formula & space group & method & remark & total magnetic moment per atom [μ_B/atom] \\
\hline
Ta2S3 & P63/mmc & r²SCAN & - & 0.00 \\
ThAl4C4 & I4/m & r2SCAN+rVV10 & - & 0.00 \\
Li$_{6}$Pb$_{2}$O$_{7}$ & P$\bar{1}$ & r²SCAN & - & 0.00 \\
KMn$_{2}$FeO$_{6}$ & C2/m & r2SCAN+U & the magnetic order is undecided & 0.10 \\